Simulation summary

We ran hybrid DFT (HSE06) on Sn$_{2}$Ta$_{2}$S$_{6}$TeSe in Cm and found that its density of electronic states g(E) within roughly 0.4 eV on either side of the Fermi level is 0.235 states/eV per atom.
We ran hybrid DFT (HSE06) on Bi$_{3}$Sr$_{7}$O$_{2}$ in I4/mmm and found that its density of electronic states g(E) within roughly 0.4 eV on either side of the Fermi level is 0.342 states/eV per atom.